An interstitial F atom neighboring a substitutional C dopant (Fᵢ–C_Si) in Si (charge +1, C1 but nearly Cs symmetry, local vibrational mode: the 3rd highest of 4, mainly a stretch of Si-F) was studied in HSE06 at r²SCAN's lattice, where its harmonic vibrational frequency (64-site supercell, single k-point) equals 580 cm-1.
Within r²SCAN+rVV10, a gain peak (mostly the N-H stretch of weakly hydrogen-bonded NH2 bonded to Hf and Si; the higher in wavenumber of 2 such) in the infrared difference spectrum (after less before, reacting groups only, field normal to the surface, 20 cm-1 line width) of the step N-HfCl3* + NH3 → N-HfCl2(NH2)* + HCl (earlier: HfCl4 binds at N-H and loses Cl as HCl) on (0001) face of beta-Si₃N₄ carrying 6.0 NH₂ sites and 6.0 NH sites per nm² (cell covering 1.5 square nanometres) (remark: such values missed their lab check in r2SCAN+rVV10; the product may have lower forms) is found to have a wave number (harmonic) of 3518 cm-1.
Within ωB97X-D3(BJ), gaseous SiFBr2⁺ (singlet, cation of: dibromofluorosilyl radical) is found to have a vibrational wavenumber in the harmonic approximation (mode 1 out of 6, lowest first) of 130 cm-1, a vibrational wavenumber in the harmonic approximation (mode 2 out of 6, lowest first) of 228 cm-1, a vibrational wavenumber in the harmonic approximation (mode 3 out of 6, lowest first) of 250 cm-1, a vibrational wavenumber in the harmonic approximation (mode 4 out of 6, lowest first) of 379 cm-1, a vibrational wavenumber in the harmonic approximation (mode 5 out of 6, lowest first) of 667 cm-1 and a vibrational wavenumber in the harmonic approximation (mode 6 out of 6, lowest first) of 1045 cm-1.
Within HSE06 at r²SCAN's lattice, antisite N on the Ga sublattice (NGa) in Ga1 N1 (charge +2, Cs symmetry, local vibrational mode: the 3rd highest of 7) is found to have a wave number within the harmonic approximation of 918 cm-1.